First-principles data

PET-OMAD-S (machine-learned potential) predicts that the (010) surface plane of Ga3As2Sb (space group Imm2) (6.2 Å film) has a specific surface energy of 0.65 J m-2. PET-OMAD-S (machine-learned potential) gives the (110) surface plane of behierite (BTaO4) (8.8 Å film) a specific surface energy of 1.70 J m-2. PBE gives the (010) surface plane of Ca3Au intermetallic (space group Pnma) (9.7 Å film) a specific surface energy of 0.73 J m-2. r²SCAN gives the (100) surface plane of strontium calcium bismuth oxide Sr2Ca2Bi2O (space group Imm2) (9.6 Å film) a specific surface energy of 0.74 J m-2. PET-OMat-S (machine-learned potential) predicts that the (001) surface plane of rock-salt PbS (12.0 Å film) has a specific surface energy of 0.13 J m-2. MACE-MPA-0 (machine-learned potential) predicts that the (0001) surface plane of α-Ga2O3 (6.8 Å film) has a specific surface energy of 0.90 J m-2. PBEsol gives the (010) surface plane of yttrium thallium germanide YTlGe (space group Cmcm) (20.7 Å film) (remark: doubtful: it includes the strain energy of another functional's geometry) a specific surface energy of 0.96 J m-2. PET-OMat-S (machine-learned potential) gives the (110) surface plane of zinc-blende ScN (5.1 Å film) a specific surface energy of 1.54 J m-2. EAM (force field) predicts that the (111) surface plane of L12 NiFe3 (space group Pm-3m) (8.0 Å film) has a specific surface energy of 1.40 J m-2. MACE-MPA-0 (machine-learned potential) gives the (110) surface plane of Li2RhGa intermetallic (space group F-43m) (4.2 Å film) a specific surface energy of 0.83 J m-2. revPBE predicts that the (11-20) surface plane of WC-type NbN (5.9 Å film) (remark: doubtful: it includes the strain energy of another functional's geometry) has a specific surface energy of 2.80 J m-2. r2SCAN+D4 predicts that the (100) surface of InAl2Sb3 (space group I-4m2) (4.4 Å film) (remark: doubtful: it includes the strain energy of another functional's geometry) has a specific surface energy of 0.55 J m-2.